DFT results

When Tiᵢ in Si₂CN₄ (space group Aea2) is calculated with r²SCAN, the QTAIM charge of the Ti atom with the defect in the -3 charge state is 1.82 e.

We ran r²SCAN on interstitial Ti in Zn4SeS3 (space group P-43m) (an ordered alloy) and found that its QTAIM charge of the Ti atom with the defect in the +4 charge state is 1.75 e, its QTAIM charge of the Ti atom with the defect in the +3 charge state is 1.64 e, its QTAIM charge of the Ti atom with the defect in the +2 charge state is 1.38 e and its QTAIM charge of the Ti atom with the defect in the +1 charge state is 1.11 e.